First-principles data

Within r2SCAN meta-GGA, cleavage along a (100) plane doped with Si at Ge sites in germanium (Ge) [Fd-3m, #227] (1.55 Si atoms/nm² (1 per 4 primitive surface cells), charge-neutral supercell, cleaved between atomic layers 1.42 Å apart, Si on the relaxed cleavage surface) (remark: the clean faces are a reconstruction, which may need heat to form; on a k-mesh that may miss the band edges) is found to have a calculated slab band gap including surface states of 0.06 eV.

Within r2SCAN meta-GGA, the recoil ejection of Al from the surface of restructured form of amorphous Al2O3 with OH (Al sitting 3.04 Å below the top atom, 4-fold coordinated to substrate O, kicked straight out along the normal, lateral cell area 1.11 nm², 0 K) (remark: a learned potential made the glass; on a coarse k-mesh that may miss the band edges) is found to have a calculated electronic band gap of the surface slab before the recoil impulse of 4.21 eV.